Computed values

Crystal; Space group; Case; Functional; Remark; Result
Sb2SeTe2; C2/m; (010) surface, 6.3 Å film; PBEsol; -; "nearest-neighbor distance averaged over all atoms 2.725 Å; film thickness measured between the outermost atomic centers 5.822 Å; min. internuclear distance 2.512 Å"
Mo3WS4Se4; R3m; two-dimensional (2D) nanosheet, layer count 2; HSE06; -; calculated energy band gap 1.4 eV
Mg4GeSiO8; P3m1; neutral Mg vacancy (VMg) (site 1 of 2), 28 atoms per supercell, pure elements as reference; MACE-MPA-0 (machine-learned potential); -; formation enthalpy 7.4 eV
TiVW2O10; Pmm2; -; PBE; -; average volume per atom 12 Å³ per atom
AlGa4AsSb4; Cm; -; PBEsol; -; average volume per atom 27 Å³ per atom
MgZn4S5(100) surface; I-4; 8.6-Å-thick slab; PBEsol+D3; doubtful: it includes the strain energy of another functional's geometry; E_surf 1.3 J/m²
MgSn2SSe2; P-3m1; neutral S vacancy (VS), 24 atoms per supercell; HSE06; -; "calculated width of the largest electronic gap close to EF 0.640 eV; calculated gap between the highest occupied and lowest unoccupied levels 0.640 eV"
TaWC; P3m1; O substituting for C, 1 in 9; r²SCAN; -; "length of lattice vector a 3.095 Å; unit cell dimension c 4.743 Å; avg. dopant–NN distance (6 neighbors) 2.240 Å; relative change in mean atomic volume 0.261 %"
Co2Si-type Ni2Ge(100) surface; -; 5.2-Å-thick slab; PBE; -; "nearest-neighbor distance averaged over all atoms 2.376 Å; film thickness measured between the outermost atomic centers 3.909 Å; min. internuclear distance 2.339 Å"
Mo2Cr(110) surface; I4/mmm; 8.7-Å-thick slab; r²SCAN; doubtful; calculated energy band gap 0.0 eV
SnCuS2; P4mm; two-dimensional (2D) nanosheet, layer count 3; rSCAN; doubtful: the k-mesh, or the interpolation on it, may be too coarse; electronic DOS in a window of about ±0.2 eV centered on the Fermi energy 0.359 states/eV per atom
rhombohedral BiFeO3; R3c; Pb substituting for Bi, 1 in 6; PBE; -; substitutional energy 0.8 eV
Ga2AlP3; P3m1; -; LDA; -; average volume per atom 20 Å³ per atom
Ge2Sb4SeSTe6; -; sheet; LDA; doubtful: it includes the strain energy of another functional's geometry; mixing energy relative to isostructural GeSb2SeTe3 and GeSb2STe3 sheets 1.296 meV per atom
CdZnS2; P3m1; neutral S vacancy (VS) (next to 3 Cd and 1 Zn), 36 atoms per supercell, pure elements as reference; PET-OMat-S (machine-learned potential); -; formation enthalpy 2.0 eV
alpha′-Ag3In(111) surface; Pm-3m; 14.7-Å-thick slab; LDA; -; calculated energy band gap 0.0 eV
GeBiSbTe3Se; -; two-dimensional (2D) nanosheet; HSE06@PBE; -; ionization energy 5.3 eV
HfTi3; Pmmm; -; PET-MAD-S 1.6 (machine-learned potential); -; E_f 0.1 eV/atom
Ca4Sb2Se(11-20) surface; P-6m2; 7.4-Å-thick slab; PBE; -; electron affinity 2.5 eV
1T-SnSSe; -; two-dimensional (2D) nanosheet, layer count 4; PBE+D3(BJ); -; "nearest-neighbor distance averaged over all atoms 2.639 Å; geometric thickness (center to center of the outermost atoms) 20.89 Å; avg. interlayer spacing 5.940 Å"
B8N7P; Pm; Si substituting for B (site 6 of 8), 6.25% Si; revPBE; -; electronic DOS in a window of about ±0.4 eV centered on the Fermi energy 0.056 states/eV per atom
Hf2SnS3Se3; -; two-dimensional (2D) nanosheet; PBEsol; -; mixing energy relative to isostructural SnSSe and HfSSe sheets 54.65 meV per atom
BN; -; Ge substituting for B in a sheet, 1 in 16; PBE; doubtful; electron affinity 4.2 eV
C14 HfAl2; P63/mmc; (10-10) surface, 4.5 Å film; r²SCAN; -; electronic DOS in a window of about ±0.2 eV centered on the Fermi energy 0.767 states/eV per atom
NbV2C3; Immm; -; WC; doubtful: it includes the strain energy of another functional's geometry; energy relative to the composition-weighted average of NbC and VC in their Fm-3m forms 58.77 meV per atom
GaAlN2(110) surface; P4/mmm; 12.4-Å-thick slab; r2SCAN+SOC; -; ionization energy 4.4 eV
In3Ga2PAs4; R3m; -; PBE; -; "length of lattice vector a 4.224 Å; unit cell dimension c 51.76 Å; volumetric mass density 5.074 g/cc; nearest-neighbor distance averaged over all atoms 2.542 Å; min. internuclear distance 2.486 Å"
SnGeSSe; Pmc21; (110) surface, 8.8 Å film; PBE; doubtful: it includes the strain energy of another functional's geometry; E_surf 0.3 J/m²
Zn2SSe(010) surface; Cm; 5.8-Å-thick slab; PBEsol; -; "nearest-neighbor distance averaged over all atoms 2.304 Å; film thickness measured between the outermost atomic centers 4.282 Å; min. internuclear distance 2.247 Å"
InSbSTe2; R3m; substitutional P on the Te site (PTe) (6-fold site), 1 in every 14 substituted; MACE-MPA-0 (machine-learned potential); doubtful: it includes the strain energy of another functional's geometry; substitutional energy 1.2 eV
gamma-TiCu(110) surface; -; 8.8-Å-thick slab; PBEsol; -; WF 4.0 eV
HfZrTiGeO8; I-4; -; MACE-MPA-0+D3(BJ) (machine-learned potential); -; E_f -3.1 eV/atom